First-principles data

According to DFT (PBEsol), RuPtAgAl (P4/nmm, no. 129) (remark: doubtful) has a largest local magnetic moment (spin contribution) of 0.294 Bohr magnetons.

According to revTPSS, Fe2PBr (R-3m) (at 3 GPa) has a net spin moment of 0.49 μB per atom.

According to DFT (PBE), TiZr2Zn (R-3m, no. 166) has a crystallographic density Dx of 6.301 g/cc, a mean nearest-neighbour distance of 2.924 Å, a cell length a of 4.801 Å, a unit-cell parameter c of 11.71 Å and an average nearest-neighbor distance at the 8-coordinate Zn site of 2.936 Å.

At the DFT (PBEsol) level, CoF2 (P42/mnm) (-0.8% biaxial strain in the (001) plane) shows a cell length a of 4.579 Å, a unit-cell parameter c of 3.213 Å, a crystallographic density Dx of 4.779 g/cc, a mean nearest-neighbour distance of 1.968 Å, a shortest bond length from Co to its first coordination sphere of 1.968 Å and a maximum first-shell Co–neighbour separation r_max of 2.048 Å. In the lab, unstrained CoF2 (P42/mnm) shows a density of 4.46 g/cm³ (298 K). In the lab, unstrained CoF2 (rutile, P42/mnm) shows a = 4.7, c = 3.18 Å.